## tetragonal Zr₄PdLi (P4/mmm, No. 123)
PBEsol results
compression modulus: 73 GPa